DFT results

Sr2Pd3CdBi4 (space group P-4m2) | GGA-PBEsol (remark: without LO-TO splitting) | top zone-centre optical mode 164 1/cm
vanadium tungsten silicide V6WSi (space group Pm-3) | HSEsol (remark: without LO-TO splitting) | top zone-centre optical mode 329 1/cm
Nb5WCr4 (space group P4/mmm) | r²SCAN (remark: without LO-TO splitting) | top zone-centre optical mode 284 1/cm
Al3SbAs2 (space group P-3m1) | GGA-PBEsol (remark: without LO-TO splitting) | top zone-centre optical mode 310 1/cm
Zr3Pt (space group Cmcm) | GGA-PBEsol (remark: without LO-TO splitting) | top zone-centre optical mode 221 1/cm
ordered In0.8Ga0.2P0.8Sb0.2 (space group Imm2) | GFN1-xTB (tight binding) (remark: without LO-TO splitting) | top zone-centre optical mode 351 1/cm
Ti-Pd compound Ti2Pd7 (space group C2/m) | MACE-MPA-0 (machine-learned potential) (remark: without LO-TO splitting) | top zone-centre optical mode 351 1/cm
GeC (germanium carbide) (space group P3m1), at 20 GPa | GFN1-xTB (tight binding) (remark: without LO-TO splitting) | top zone-centre optical mode 791 1/cm